Calculated properties

[hybrid DFT (HSE06)] Mn₂Y₂O₇ [Fd-3m]: calculated band gap = 2.78 eV
[r2SCAN+U+rVV10] 3R-copper(I) chromite: calculated band gap = 2.37 eV; vs observed: band gap 3.2 eV
[hybrid DFT (HSE06)] Li3SbO4 [P2/c]: calculated band gap = 5.11 eV
[r2SCAN+rVV10] AlNaTe₂ [I4/mcm]: calculated band gap = 1.73 eV